We ran DFT-HSE06 on Mn(Hf) in hafnon (HfSiO4) (charge -2, spin 5/2, about D2d symmetry, nucleus: Si with 4 O at 1.60 to 1.64 Å, 3.0 Å from the atom with the most spin, mean of 2 alike) (remark: the isotropic part lacks core polarization) and found that its ²⁹Si principal hyperfine coupling constant (smallest in magnitude) is 0.62 MHz, its ²⁹Si A-tensor principal component of second-largest magnitude is 0.78 MHz and its ²⁹Si principal hyperfine coupling constant of largest magnitude is -0.93 MHz. When cubic SrTiO3 (Pm-3m) with W on 6.25% of the Ti sites (1.0×10²¹ cm⁻³) (periodic array of neutral dopants, at the undoped r2SCAN lattice, no spin-orbit coupling) is calculated with TASK on r2SCAN geometries (remark: the same calculation in HSE06 missed its lab check), the electron optical mass (pristine host, rigid-band model, same carrier concentration) is 0.803 m0 and the ħω_p (unscreened, undoped host in the RBA, equal electron density) is 1.90 eV. We ran PBEsol on HSE06 geometries on the F(i)-S(O) associate in alpha-quartz SiO2 (charge 0, spin 1/2, about C1 symmetry, nucleus: O with 2 Si at 1.61 Å, 3.26 Å from the atom with the most spin) and found that its ¹⁷O isotropic hyperfine coupling constant is -3.20 MHz, its anisotropic part b of the ¹⁷O hyperfine interaction (A∥ = a_iso + 2b) is -1.28 MHz, its e²qQ/h for ¹⁷O is -5.21 MHz and its ∫(ρ↑ − ρ↓) dV over the atom's Voronoi cell is 0.009 electrons. We ran ωB97X-D3(BJ) on the transition state of the gas-phase ligand exchange Rh(hfac)(CO)2 + AlCl3 → RhCl(CO)2 + Al(hfac)Cl2 (singlet path, step 1 of 2; hfac: hexafluoroacetylacetonate) and found that its r(Rh–O) of the scissile bond is 2.10 angstrom, its Mayer bond index of the Rh-O bond that the reaction cleaves is 0.40, its r(Al–Cl) of the scissile bond is 2.16 angstrom, its Mayer bond index of the Al-Cl bond that the reaction cleaves is 0.94, its d(Rh–Cl) for the bond formed by the reaction is 2.69 angstrom and its MBO of the Rh–Cl bond that forms in the reaction is 0.35.